Simulation summary

Calculations on TlMn$_3$Se$_5$ [C2/m] with DFT (r2SCAN) yield a site moments (Tl) of 0.04 μB.